Simulation summary

compound; system; method; remark; ²⁹Si a_iso [MHz]; anisotropic HF interaction constant b for ²⁹Si (defined by A∥ = a + 2b) [MHz]
diamond cubic Si; substitutional silver, charge +1, spin 1, about Cs symmetry, nucleus: Si with 4 Si at 2.35 to 2.36 Å, 3.75 Å from the atom with the most spin, mean of 2 alike; HSE; "the ground state is unsure; the isotropic part lacks core polarization"; -9.50; -2.47
4H-SiC; carbon on the silicon site complexed with vanadium substituting for silicon, 4H polytype, charge 0, spin 1/2, on the quasi-cubic site of Si and the quasi-cubic site of Si, about C1 symmetry, nucleus: Si with 4 C at 1.87 to 1.89 Å, 3.06 Å from the atom with the most spin; HSE; the isotropic part lacks core polarization; -35.8; -2.15
β-Si3N4; germanium substituting for silicon complexed with magnesium substituting for silicon, charge -1, spin 1/2, about Cs symmetry, nucleus: Si with 4 N at 1.65 to 1.77 Å, 3.48 Å from the atom with the most spin, mean of 2 alike; r2SCAN on HSE06 geometries; the isotropic part lacks core polarization; 3.99; -0.44